Simulation summary

compound	system	method	participation of the named motion in the band [%]
hydroxylated α-cristobalite SiO2(101) (single silanols, 4.9 OH/nm²)	band of the torsion of OH bonded to Si (mixed with the torsion of OH bonded to B; one mode per cell) at the reacting site before the step B-O-H* + HfCl4 → B-O-HfCl3* + HCl (earlier: BCl3 binds at O-H and loses Cl as HCl, then H2O replaces the grafted group's Cl with OH, releasing HCl (twice)), 1.6 nm² cell	r2SCAN+rVV10	43